Computed values

Formula  Space group  System  Method  Remark  Result
Zr (zirconium)  P6_3/mmc, hexagonal  fluorine interstitial defect, most favorable site, F 6-fold coordinated to Zr, μ_F referenced to HF consumed and H2 formed  r²SCAN+rVV10 on rescaled r²SCAN geometries  not checked against measurements  solution energy (without zero-point energy) -1.52 eV; solution energy (with zero-point energy from r2SCAN) -1.59 eV
amorphous Zr2Al2O7 network  -  one triplet O2 molecule, guest in the most stable position of one cell, its centre 1.73 Å from the nearest atom of the empty glass, nearest guest–host pair O–O at 2.46 Å  rev-vdW-DF2 on r²SCAN+rVV10 geometries  not checked against measurements; a learned potential made the glass; bonds of the glass change; the search can miss sites where the gas takes an electron or reacts  solution energy (from the free gas, negative if bound) 0.69 eV
amorphous HfAl2O5 network  -  one triplet O2 molecule, guest in the most stable position of one cell, its centre 2.19 Å from the nearest atom of the empty glass, nearest guest–host pair O–O at 2.51 Å  PBE0-D3(BJ) on r²SCAN+rVV10 geometries  not checked against measurements; a learned potential made the glass; the search can miss sites where the gas takes an electron or reacts  solution energy (from the free gas, negative if bound) 0.81 eV
HfB2 (hafnium diboride)  P6/mmm, hexagonal  substitutional bismuth on the boron site, chemical-potential range limited by precipitation of the pure elements or by vacancies forming spontaneously, without other compounds as competing phases  r²SCAN  not checked against measurements; may not be converged with the cell's size  solution energy (Hf-rich, Bi from bulk Bi) 10.16 eV; solution energy (B-rich, Bi from bulk Bi) 11.77 eV
Ta5N6  P6_3/mcm, hexagonal  substitutional rhodium on the tantalum site, lowest-energy inequivalent site  PBEsol on r²SCAN geometries  not checked against measurements  solution energy (against bulk Rh and bulk Ta) 3.68 eV
VC (vanadium(IV) carbide)  Fm-3m, cubic  B bound to the C vacancy, B coordinated by 6 V, vacancy formation energy included, referenced to α-rhombohedral B and elemental C  PBEsol on rescaled r²SCAN geometries  not checked against measurements; run without spin, though r2SCAN would give the crystal moments  solution energy (without zero-point energy) 0.17 eV
amorphous Y2Si2O7 network  -  one Ar atom, lowest-energy site in one cell, centered 2.48 Å from the nearest atom of the pristine glass, shortest contact Ar–O 2.78 Å  r²SCAN on r²SCAN+rVV10 geometries  not checked against measurements; a learned potential made the glass  solution energy (from the free gas, negative if bound) 0.75 eV
single Co interstitial in amorphous sp² BN  -  defect charge +2, E_F at mid-gap, mean over cells (lowest-energy site in each)  PBEsol on r²SCAN geometries  not checked against measurements; the glass is a bond-switching model; the glass settled further in some cells  solution energy (against bulk Co) 2.87 eV; solution energy (against a free Co atom) -2.95 eV
an extra Si atom in amorphous Ti37Al27C36  -  relaxed from the largest voids, mean over sites  r²SCAN  not checked against measurements; a learned potential made the glass; an estimate, as the glass settled further at some sites  solution energy (against bulk Si) 0.26 eV
borosilicate glass (Si30B8O72 model, Si:B = 15:4)  -  one CO2 molecule, lowest-energy site in one cell, centered 2.85 Å from the nearest atom of the pristine glass, shortest contact C–O 2.86 Å  r²SCAN+rVV10  not checked against measurements; the glass is a bond-switching model  solution energy (from the free gas, negative if bound) -0.48 eV; zero-point correction to the solution energy 0.02 eV
interstitial Ag atom in amorphous hydrogenated silicon carbonitride, a-SiCN:H, containing 39 at.% H  -  net charge 0, mean of per-cell minimum-energy sites  r²SCAN+rVV10 on r²SCAN geometries  not checked against measurements; the glass is a bond-switching model  solution energy (against bulk Ag) 2.14 eV; solution energy (against a free Ag atom) -1.03 eV
RuTi  Pm-3m, cubic  substitutional germanium on the titanium site  RPBE on r²SCAN geometries  not checked against measurements  solution energy (against bulk Ge and bulk Ti) 0.47 eV
iron interstitial in hydrogenated silicon nitride glass (SiN:H), 20 at.% hydrogen  -  defect charge -1, E_F at mid-gap, mean over cells (lowest-energy site in each)  r²SCAN+rVV10 on r²SCAN geometries  not checked against measurements; the glass is a bond-switching model; the glass settled further in some cells  solution energy (against bulk Fe) 1.81 eV; solution energy (against a free Fe atom) -3.07 eV
TiC (titanium(IV) carbide)  Fm-3m, cubic  indium interstitial defect  optB86b-vdW on r²SCAN geometries  not checked against measurements; it pushes an atom of C off its site  solution energy (against bulk In) 8.92 eV
NbN (niobium(III) nitride)  P-6m2, hexagonal  substitutional nickel on the nitrogen site, chemical-potential range limited by precipitation of the pure elements or by vacancies forming spontaneously, without other compounds as competing phases  optB86b-vdW on r²SCAN geometries  not checked against measurements  solution energy (Nb-rich, Ni from bulk Ni) 4.53 eV; solution energy (N-rich, Ni from bulk Ni) 7.20 eV
Ti2N (dititanium nitride)  P4_2/mnm, tetragonal  substitutional rhodium on the titanium site  optB86b-vdW on r²SCAN geometries  not checked against measurements  solution energy (against bulk Rh and bulk Ti) 2.04 eV
TiSi2 (titanium disilicide)  Cmcm, orthorhombic  substitutional lanthanum on the silicon site, lowest-energy inequivalent site, rich limits bounded by the elemental phases or spontaneous vacancy formation, competing compounds not considered  optB86b-vdW on r²SCAN geometries  not checked against measurements  solution energy (Ti-rich, La from bulk La) 2.74 eV; solution energy (Si-rich, La from bulk La) 3.59 eV
TiTaN2  I41/amd  Cr on Ta's site, an ordered alloy  r²SCAN  not checked against measurements  solution energy (against bulk Cr and bulk Ta) 0.73 eV
Mo3Si  Pm-3n  Pt on Mo's site, rich limits set by the pure elements or spontaneous vacancies, ignoring other compounds  optB86b-vdW on r²SCAN geometries  not checked against measurements  solution energy (Mo-rich, Pt from bulk Pt) 1.24 eV; solution energy (Si-rich, Pt from bulk Pt) 0.84 eV
W2C (tungsten hemicarbide)  P-31m, trigonal  substitutional palladium on the tungsten site  optB86b-vdW on r²SCAN geometries  not checked against measurements  solution energy (against bulk Pd and bulk W) 1.15 eV
interstitially incorporated W in amorphous HfO2  -  net charge 0, mean of per-cell minimum-energy sites  r²SCAN  not checked against measurements; a learned potential made the glass; the glass settled further in some cells  solution energy (against bulk W) 4.39 eV; solution energy (against a free W atom) -3.53 eV
Ni2Al3  P-3m1, trigonal  He bound to the Ni vacancy, He neighbors: 8 Al + 5 Ni, incl. vacancy formation energy, μ(He) from He(g), μ(Ni) from elemental Ni  r²SCAN  not checked against measurements; a site further from the vacancy may bind it more  solution energy (without zero-point energy) 3.85 eV; solution energy (with zero-point energy) 3.94 eV
an extra Zr atom in amorphous Ta4N  -  relaxed from the largest voids, mean over sites  RPBE on r²SCAN geometries  not checked against measurements; a learned potential made the glass  solution energy (against bulk Zr) 0.36 eV
Nb4N3  I4/mmm, tetragonal  cadmium interstitial defect  r²SCAN  not checked against measurements  solution energy (against bulk Cd) 7.24 eV